At the DFT-HSE06 level, a (10-10)-oriented surface of SrLa<sub>2</sub> (space group P-3m1, #164) (9.8 Å film) shows a work function of 2.79 eV. According to DFT-r2SCAN, the (110) surface of Sc3Te2S2 (space group C2/m) (10.7 Å film) has a mean NN distance of 2.611 Å, a film thickness (nucleus to nucleus) of 9.691 Å and a smallest interatomic separation of 2.477 Å. At the N12-SX level, a (11-20)-oriented slab of BaTiF<sub>6</sub> (about 7 Å thick, with Cl for the outermost F) shows a calculated band gap of 4.11 eV. According to DFT-r2SCAN, thallium at the tin position (next to 2 Ge, 1 Si and 1 Sn) in ordered Sn<sub>0.375</sub>Ge<sub>0.375</sub>Si<sub>0.25</sub> (space group Pm, #6) (1 in 12) has a substitution energy E<sub>sub</sub> of 1.07 eV. At the DFT-HSE06 level, a (010)-oriented surface of ordered Sn<sub>0.5</sub>Ge<sub>0.5</sub>Te (space group Cm, #8) (8.6 Å film) shows a valence band maximum below the vacuum level of 4.71 eV. At the DFT-PBEsol level, a (11-20) film of BaSrPtSi (about 11 Å thick (on the ordered crystal's own axes), with K for the outermost Ba) shows a mean NN distance of 2.756 Å, a thickness d from the bottommost to the topmost atom of 9.391 Å and a nearest-neighbour distance from a substitution site to the rest of the slab of 3.385 Å. According to mBEEF, Fe<sub>2</sub>P<sub>2</sub>O<sub>7</sub> (space group C2/m, #12) has a max. atomic spin moment m<sub>s</sub> of 3.705 μB. According to DFT-HSE06, Fe<sub>3</sub>O<sub>4</sub> (space group Fd-3m, #227) has a DOS near E<sub>F</sub> (about ±0.4 eV) of 0.009 states/eV per atom and a max. atomic spin moment m<sub>s</sub> of 3.370 μB. Experiment gives Fe3O4 (Fd-3m) an ordered moment of 3.82 μB (for Fe, A site, polarized neutron diffraction). At the HISS+SOC level, ordered Mg<sub>0.2</sub>Cd<sub>0.2</sub>Zn<sub>0.6</sub>Te (space group Cm, #8) shows a calculated band gap of 2.20 eV. At the SOGGA level, zirconium at the barium position in Ba<sub>2</sub>LaTaO<sub>6</sub> (space group R-3, #148) (1 in 8) shows a calculated largest energy gap near the Fermi level of 3.054 eV and a calculated energy gap between occupied and unoccupied states of 0.531 eV. According to DFT-r2SCAN, Nb<sub>5</sub>MoC<sub>6</sub> (space group P-62m, #189) has a cell volume per atom of 11.4 Å³ per atom. At the vdW-DF3-opt2 level, a (111)-oriented surface of Ti<sub>3</sub>In (space group Pm-3m, #221) (4.7 Å film) (remark: doubtful: it includes the strain energy of another functional's geometry) shows an E<sub>surf</sub> of 1.80 J/m².